Computed values

[PBE] antiperovskite Mn3AlN (space group #221): density of states within about 0.2 eV of the Fermi energy = 0.631 states/eV per atom, spin polarization near the Fermi level = -25.25 %, largest single-site spin moment (m_max) = 1.008 μB
[GW (G0W0 from PBE)] WO3 (space group Pm-3m): theoretical bandgap = 1.05 eV; vs observed: WO3 (P21/c): band gap = 2.8 eV (approximate)
[revPBE] luzonite-type Ga3InN4: isotropic shear modulus μ (Hill approximation) = 79.49 GPa, VRH Young's modulus = 201.6 GPa, elastic constant C11 = 206.3 GPa, elastic constant C12 = 114.3 GPa, elastic constant C44 = 114.6 GPa
[PBE+D3(BJ)] t-selenium, uniaxial [11-20] strain of -0.8%: total energy per atom referenced to zero strain = 0.131 meV per atom, uniaxial tensile stress (negative in compression) = -0.186 GPa